Simulation summary

Compound	Symmetry	Case	Theory	Surface energy γ [J/m2]
CoZrSi	P21/m, no. 11	(010)-oriented surface, d_slab = 7.5 Å	PBEsol	2.6